transition-state theory on rev-vdW-DF2//r2SCAN+rVV10 gives the reaction [C6H6N]* + Mo(CO)6 → [C6H6N]Mo(CO)5* + CO at a full inhibitor layer of aniline (bound by aniline → C6H6N* + ½ H2; 4.5 per nm²), less one molecule per cell, on pristine TiN(100) (1.78 nm² periodic slab, gas held at 10 Pa) (remark: not checked against measurements; with estimated vibrations) a log10 kr (reverse reaction, kr in s⁻¹) at 250 °C of 8.5 and a log10 of the probability of reaction per gas-surface collision at 250 °C of -18.7. transition-state theory on ωB97M-V//r2SCAN+rVV10 gives the reaction Mo(NtBu)2(NMe2)* + H2 → MoH(NtBu)2* + HNMe2 on β-Si3N4(0001) with 6.0 OH and 6.0 NH per nm², carrying the product of O-H* + Mo(NtBu)2(NMe2)2 → O-Mo(NtBu)2(NMe2)* + HNMe2 (1.50 nm² periodic slab, gas held at 10 Pa) (remark: not checked against measurements; the precursor's own reaction is doubtful; the reference surface relaxed to a lower form; the slab has a lower form) a log10 kr (reverse reaction, kr in s⁻¹) at 250 °C of -2.5, a −kB d ln k_des/d(1/T) of the gaseous product at 250 °C of 0.92 eV, a log10 of the desorption rate constant of the gaseous product in s⁻¹ at 250 °C of 8.7 and a log10 of the probability of reaction per gas-surface collision at 250 °C of -17.4.